| crystal | symmetry | system | method | result |
|---|---|---|---|---|
| In1 Rh2 Ta2 | - | (001)-oriented film, approximately 8 Å thick, indexed in the unit cell of the ordered structure | DFT-PBEsol | vacuum work function 4.55 eV |
| Al2Si2O7 | C2/m | (010) surface, 12.2 Å film | r²SCAN+D3(BJ) | surface energy γ 1.54 J m⁻² |